Computed values

- amorphous In-Zn-O with In:Zn = 1:5, H atom (neighbours Zn at 1.63 Å (which has 3 O), Zn at 1.64 Å (3 O); nearest O at 2.41 and 2.53 Å) at interstitial H (charge -1; as H on metal; nearest metals Zn at 1.6 Å, Zn at 1.6 Å, Zn at 2.6 Å, Zn at 2.7 Å and Zn at 2.9 Å): HSE06 on r²SCAN geometries (remark: such values missed their lab check, which had only other elements; a learned potential made the glass; the structure isn't a minimum in HSE06; usually not the lowest form at this charge; includes a lasting rearrangement of the glass) C_Q(²H) 0.063 MHz, η_Q 0.62
- amorphous In-Ga-O with In:Ga = 2:1, H atom (neighbours In at 1.80 Å (which has 5 O), In at 2.03 Å (5 O); nearest O at 2.66 and 2.69 Å) at an O vacancy holding one H (charge -1; as H on metal; the missing O was bonded to 2 In and 2 Ga; nearest metals In at 1.9 Å, Ga at 2.1 Å, In at 2.2 Å, Ga at 2.3 Å and Ga at 3.4 Å): LAK on r²SCAN geometries (remark: such values missed their lab check, which had only other elements; a learned potential made the glass; it may ionize in a larger cell; metals trap two of the electrons, and in HSE06 such forms are almost never as stable as charge +1; includes a lasting rearrangement of the glass) C_Q(²H) 0.078 MHz, η_Q 0.07